## intermetallic ScAuZnAl in F-43m
PBEsol+SOC results
lowest optical phonon at the zone centre (negative if imaginary): 105.5 cm⁻¹

## MgV2O6 in Amm2
HSE06 results
calculated band gap: 3.74 eV

## MnCo5Ni2 in I4/mmm, on the lattice of MnCo5Pt2
WC results
net moment: 1.64 μB/atom

## lead cadmium tin selenide PbCdSn<sub>2</sub>Se<sub>4</sub> in C2/m
r2SCAN+rVV10 results
energy of formation: -0.54 eV/atom

## Cs<sub>4</sub>RbAgO<sub>2</sub>Te in P4/mmm
r2SCAN results
energy of formation: -1.12 eV/atom

## intermetallic Pd<sub>2</sub>Cu<sub>3</sub> in C2/m
AM05 results
energy of formation: -0.08 eV/atom

## Sr<sub>2</sub>Ca<sub>4</sub>TeSe<sub>5</sub> in C2, shear strain of +2.25% between the [100] and [010] directions
GW (G0W0@r2SCAN) results
calculated smallest direct gap: 4.184 eV

## copper mercury aluminum sulfide CuHg<sub>2</sub>AlS<sub>4</sub> in I-42m, constrained to the CuHg<sub>2</sub>AlSe<sub>4</sub> lattice
PBEsol results
lowest optical phonon at the zone centre (negative if imaginary): 36.57 cm⁻¹